First-principles data

DFT (r2SCAN) predicts that neutral Co on the Ni site (site 1 of 2) in Co5Ni2Ga [Amm2] (32-atom host supercell) has an average outward displacement of the defect's nearest neighbors of 0.001 Å and a maximum atomic displacement in the host lattice of 0.041 Å.

MEAM (force field) predicts that CoPt5 [Cmmm] (remark: without LO-TO splitting) has a highest phonon wavenumber at q = 0 (without LO–TO splitting) of 199 cm⁻¹.

HISS predicts that O replacing N (site 1 of 7) in Zr3Ti3NbN7 [Cm] (substituted fraction x = 1/21) has a near-Fermi-level density of states (DOS, window half-width ≈ 0.4 eV) of 0.292 states/eV per atom.

hybrid DFT (HSE06) predicts that a neutral Si vacancy defect in Pt5AlSi [P4/mmm] (28-atom host supercell) has a near-Fermi-level density of states (DOS, window half-width ≈ 0.4 eV) of 0.479 states/eV per atom.

DFT (r2SCAN) predicts that Ge replacing Ga (next to 4 Sb) in Ga5PSb4 [I-4] (substituted fraction x = 1/20) has an a-axis lattice constant of 9.495 Å, a lattice constant c of 6.015 Å, an avg. dopant–NN distance (4 neighbors) of 2.672 Å and a change in average atomic volume of 1.125 %.

GFN1-xTB (tight binding) predicts that Te replacing S (site 7 of 7) in W3ReS7Se [P3m1] (substituted fraction x = 1/21) has a near-Fermi-level density of states (DOS, window half-width ≈ 0.4 eV) of 0.288 states/eV per atom.

r2SCAN+rVV10 predicts that LaNiCu2(11-20) surface [R3m] (4.1 Å thin film) has a vacuum work function of 3.58 eV.

hybrid DFT (HSE06) predicts that In substituting for Ag in B11 TiAg [P4/nmm] (1 in 16) has a substitution energy of -0.23 eV.

HSE12+SOC predicts that Cs2PdS2(100) surface [Cmc2_1] (7.4 Å thin film) has a conduction band minimum below the vacuum level of 1.18 eV.

optPBE-vdW gives Ir replacing Rh in a sheet of RhSbS3 (substituted fraction x = 1/8) a conduction band minimum below the vacuum level of 4.92 eV.

DFT (r2SCAN) gives Ti replacing Cu in theta-Al2Cu [I4/mcm] (12.5% Ti doping) an a-axis lattice constant of 6.063 Å, a lattice constant c of 4.854 Å, an avg. dopant–NN distance (10 neighbors) of 2.625 Å and a change in average atomic volume of 3.264 %.

r2SCAN+D3(BJ) predicts that a two-dimensional structure of Ga2TeSe [C2/m] (1 ML) has a heat of formation of -0.48 eV per atom.

MACE-MPA-0 (machine-learned potential) gives Ta replacing Np in rocksalt NpP (substituted fraction x = 1/16) a substitution energy of 0.48 eV.

hybrid DFT (HSE06) gives the (110) surface of K2NaCrH6 [Fm-3m] (8.5 Å film) a largest single-site spin moment (m_max) of 3.026 Bohr magnetons.

DFT-PBEsol predicts that a neutral P vacancy defect (next to 1 Al, 2 Ga and 1 P) in GaAlP2 [P2_1/m] (32-atom supercell, elemental reference states) has an E_f of 2.43 eV.

hybrid DFT (HSE06) gives scheelite-type BaWO4 [I4_1/a] a calculated widest band gap in the vicinity of the Fermi level of 6.233 eV and a calculated energy gap between occupied and unoccupied states of 6.233 eV.

DFT (r2SCAN) predicts that Ag2Al2SO3 [C2] has a V/N of 14.5 Å³/atom.

DFT-PBEsol predicts that the (100) surface of Ir8Co [I4/mmm] (12.1 Å film) has a nearest-neighbor distance averaged over all atoms of 2.602 Å, a slab thickness between the outermost nuclei of 10.56 Å and a shortest interatomic distance of 2.536 Å.

AM05 gives Sc replacing Nb in NbCo2 [Fd-3m] (substituted fraction x = 1/8) (remark: doubtful) a cell spin magnetic moment of 2.85 Bohr magnetons and a largest single-site spin moment (m_max) of 0.188 Bohr magnetons.

hybrid DFT (HSE06) predicts that the (110) surface of RhCo [I41/amd] (10.2 Å film) has a net magnetic moment μ of 1.58 μ_B/atom.

optPBE-vdW gives Co5RuGe2Si [Amm2] a V/N of 12.1 Å³/atom.

DFT (LDA) gives NbRuNiAl [I-4m2] a near-Fermi-level density of states (DOS, window half-width ≈ 0.4 eV) of 0.677 states/eV per atom.

optPBE-vdW predicts that a neutral In vacancy defect (site 2 of 2) in Sc4In2AlN7 [Cm] (42-atom host supercell) (remark: doubtful: the moment doesn't fit the electron count, so bands are partly filled on this k-mesh) has a cell spin magnetic moment of 1.853 Bohr magnetons and a largest single-site spin moment (m_max) of 0.268 Bohr magnetons.

PET-MAD-S 1.6+D3(BJ) (machine-learned potential) predicts that BeZnGe2As4 [I-4] has a lowest Γ-point phonon frequency excluding acoustic modes (imaginary reported as negative) of 91.08 cm⁻¹.

r2SCAN+D3(BJ) predicts that As replacing Se (site 7 of 10) in ZrSnPt3Se10 [P3m1] (substituted fraction x = 1/30) has a near-Fermi-level density of states (DOS, window half-width ≈ 0.4 eV) of 0.160 states/eV per atom.

PBEsol+DMFT gives WVS2Se2 [Pm] a long-time d-shell moment in the paramagnet (maximum over sites) of 0.530 Bohr magnetons and a largest instantaneous d-shell moment m_inst of 1.844 Bohr magnetons.

DFT-PBEsol predicts that Ag substituting for Rh in Y3IrRhPtZn3 [P3] (1 in 6) has a near-Fermi-level density of states (DOS, window half-width ≈ 0.4 eV) of 0.558 states/eV per atom.

DFT (r2SCAN) gives a neutral native Al interstitial in InGa5AlSb7 [Cm] (42-atom host supercell) a maximum atomic displacement in the host lattice of 2.691 Å.

DFT-PBEsol predicts that a neutral native Fr interstitial in FrAgS [Cmcm] (24-atom supercell, elemental reference states) has an E_f of 2.04 eV.

r2SCAN+D3(BJ) gives Al replacing Ga (site 1 of 3) in InGa3As4 [Pm] (substituted fraction x = 1/12) a substitution energy of -0.34 eV.

DFT (r2SCAN) predicts that neutral Pd on the Mg site in MgPd2Zn [P4/mmm] (32-atom host supercell) has a near-Fermi-level density of states (DOS, window half-width ≈ 0.4 eV) of 0.247 states/eV per atom.

MACE-MPA-0 (machine-learned potential) gives Cs2AlGaC4O12 [P-1] a heat of formation of -1.93 eV per atom.